Simulation summary

Ga8P7As (space group Fmm2), In_Ga center (site 4 of 4), substituted fraction x = 1/24 | DFT-HSE06 | substitution energy 0.49 eV
CoNiCuAl2(11-20) slab (space group P3m1), 5.9 Å thin film | r2SCAN+rVV10 | work function 4.72 eV
Hf6In2S (space group Fm-3m) | DFT-r2SCAN | formation energy -0.49 eV per atom
Sr2ScO3F (space group P4/nmm), neutral V_Sr center (22-fold site), 28-site supercell | DFT-PBEsol (remark: doubtful: the moment doesn't fit the electron count, so bands are partly filled on this k-mesh) | net spin moment of the cell 1.875 μB | largest spin moment on one atom 0.381 μB
Y4SiPTe2 (space group P2/m), neutral C_i center, 32-atom supercell, referenced to the pure elements | DFT-HSE06 (remark: doubtful: it includes the strain energy of another functional's geometry) | formation energy 1.99 eV
RuNiCu2(11-20) slab (space group R3m), 5.1 Å thin film | DFT-PBEsol | work function 4.51 eV
TiIn(100) slab (space group Pmma), 9.7 Å thin film | DFT-r2SCAN | density of states within about 0.2 eV of the Fermi level 1.290 states/eV per atom
Cd4Hg2S3Se3 (space group Pmm2), neutral Hg interstitial, 24-atom cell, from the pure elements | DFT-r2SCAN | formation energy 1.90 eV
Ga4NP2As (space group P3m1) | DFT-HSE06 | theoretical band gap 0.00 eV
Co2Ni3Al2 (space group C2/m), (100) surface, 3.7 Å film | HISS | density of states within about 0.2 eV of the Fermi level 0.229 states/eV per atom | spin polarisation near the Fermi level 19.68 %
CsTiO6I (space group P312), (11-20) surface, 5.2 Å film | r2SCAN+D3(BJ) | theoretical band gap 2.76 eV
FeMnPtPd2Ni3 (space group Pm) | HISS (remark: doubtful: the cell isn't fully relaxed) | volume 14.2 Å³ per atom
LiO (space group P42/mnm), neutral H_i center, 32-atom simulation cell, Li-rich chemical potentials | PET-OMat-S (machine-learned potential) | formation energy -0.80 eV
1T-TaTe2 (space group P-3m1), sheet, 1 layer | rVV10 | density of states within about 0.2 eV of the Fermi level 0.742 states/eV per atom
scheelite-type CaMoO4 (space group I41/a), vanadium substitutional on calcium, substituted fraction x = 1/8 | DFT-r2SCAN | substitution energy 4.01 eV
Au3SnSb2(100) slab (space group I4/mmm), 6.0 Å thin film | DFT-r2SCAN | mean distance to the nearest neighbour 2.761 Å | distance between the film's outermost nuclei 3.998 Å | shortest distance between two atoms 2.737 Å